| Compound | Symmetry | Case | Theory | Remark | Result |
|---|---|---|---|---|---|
| HfCu₂ | P6/mmm, No. 191 | (112̄0) surface plane, 12.7 Å thick film | vdW-DF3-opt2 | - | WF 4.54 eV |
| AgAt | F-43m | (110) surface, 9.4 Å film | HLE17 | - | valence band maximum below the vacuum level 7.09 eV |
| stannite Cu2CdSnS4 | I-42m | Pt substituting for Sn, 1 in 5 | PET-OMat-S (machine-learned potential) | - | substitution energy E_sub 1.77 eV |
| Pd | Fm-3m | Si substituting for Pd, 1 in 27 | PET-OMAD-S (machine-learned potential) | - | substitution energy E_sub -2.04 eV |
| Ca₆Pd₅Ag | Cmmm, No. 65 | (010) surface plane, 22.3 Å thick film | SevenNet-0 (machine-learned potential) | - | surface energy γ 0.51 J/m^2 |
| KNaZnSe₂ | - | thin film exposing the (001) face, ~8 Å thick, indexed on the ordered crystal's axes | r2SCAN | - | conduction band minimum below the vacuum level 2.35 eV |
| ScAuAgGa | F4̄3m, No. 216 | - | PBEsol | - | heat of formation -0.51 eV/atom |
| Sr3Mg2 | P4/mmm | (110) surface, 11.8 Å film | HISS | doubtful: it includes the strain energy of another functional's geometry | surface energy γ 0.45 J/m^2 |
| TaTi₂Sn₂Se₁₀ | C2/m, No. 12 | - | r2SCAN+D3(BJ)-ATM | - | near-Fermi-level density of states (DOS, window half-width ≈ 0.4 eV) 0.293 states/eV per atom |
| Mg₄Pd₃ | R3̄, No. 148 | Cu substitutional on Pd, substituted fraction x = 1/12 | r2SCAN | - | substitution energy E_sub 1.33 eV |
| HfRh₄Zn₂Ga | P4/mmm, No. 123 | neutral vacant Hf site, supercell size: 32 atoms | r2SCAN | - | near-Fermi-level density of states (DOS, window half-width ≈ 0.4 eV) 0.369 states/eV per atom |
| Al4CN2O | I-42m | neutral C vacancy, 40-atom cell | HSE06 | - | calculated largest eigenvalue gap in the neighborhood of the Fermi level 2.095 eV; calculated ε(lowest unoccupied) − ε(highest occupied) 0.745 eV; M_tot per cell 2 μ_B; highest spin moment of any atom 0.070 μ_B |
| orthorhombic CaCl2 | Pnnm | Bi substituting for Ca, 1 in 8 | optB86b-vdW | - | M_tot per cell 1 μ_B; highest spin moment of any atom 0.573 μ_B |
| Cu₂GaAlTe₄ | I4̄2m, No. 121 | neutral Cu antisite on the Al site, 32-atom host supercell, chemical potentials taken from the elemental phases | r2SCAN+D4 | doubtful | E_f 1.13 eV |
| CaPdO₃ | P6₃22, No. 182 | - | DD-RSH-CAM | - | calculated bandgap energy 5.08 eV |
| GdRuO₄ | P2₁/c, No. 14 | - | HSE06 | not the ground state; doubtful: it includes the strain energy of another functional's geometry | heat of formation -2.03 eV/atom |